Calculated properties

Mo (space group Im-3m), C-O pair (interstitial C and interstitial O), 108-site supercell, 2.64 Å apart, sharing 2 host neighbours, C beside 6 Mo, O beside 4 Mo
functional: DFT (r2SCAN)
V_rel(pair) − ΣV_rel(isolated defects): 0.3 Å³
largest displacement among the host lattice atoms: 0.37 Å
q_Bader(C): -1.46 e
closest C-Mo contact: 1.95 Å
q_Bader(O): -1.23 e
closest O-Mo contact: 1.95 Å